First-principles data

1. Ge3Zr2TiO9 (P3, trigonal), Sn_Ge (site 2 of 3), 1-in-9 replacement: r2SCAN energy of substitution -0.43 eV
2. V10Co (C2/m, monoclinic), (110) face, 7.7 Å slab: LDA electronic DOS in a window of about ±0.2 eV centered on the Fermi energy 1.328 states/eV per atom